When NiSi₂ deposition by thermal ALD on (111)-oriented, silicon-terminated NiSi₂ exposed to bis(cyclopentadienyl)nickel(II) and then SiH₃N(CH₃)₂ in each cycle (doses: 10 Pa for 2 s then 100 Pa for 10 s, with 5 s purges) is calculated with a mean-field microkinetic model on rev-vdW-DF2 (worse than guessing on published processes) (remark: this model missed its lab check; growth from the precursor alone may be false; the model has no sink for the precursor's carbon, so any that stays limits growth; self-limited growth, with solid SiC favoured), the net Ni atom uptake per ALD cycle at 200 °C is 2.9 atoms/nm² and the net Si atom uptake per ALD cycle at 200 °C is 5.8 atoms/nm².